Simulation summary

the gas-phase dissociative ionization e⁻ + Ir(acac)2 → Ir(acac) + acac⁺ (rearranged) + 2 e⁻, acac: acetylacetonato | ωB97M-V//ωB97X-D3(BJ) (remark: not checked against measurements) | thermochemical threshold at 0 K 13.33 eV